compound	method	remark	result
SiH4 adsorbed on Ru(10-11)	rev-vdW-DF2	some starts fell apart, so it may be short-lived	shortest adsorbate-to-substrate Si–Ru bond distance 2.41 Å; shortest adsorbate-to-substrate H–Ru bond distance 1.68 Å; longest Si–H bond in the adsorbed species 1.90 Å
adsorbed Si₂H₆ on the Ru/Si-terminated (110) surface of CsCl-type RuSi	rev-vdW-DF2	an adsorbate has partly split	shortest adsorbate-to-substrate Si–Ru bond distance 2.43 Å; shortest adsorbate-to-substrate H–Ru bond distance 1.72 Å; longest Si–H bond in the adsorbed species 1.74 Å; Si–Si bond length in the adsorbate 2.88 Å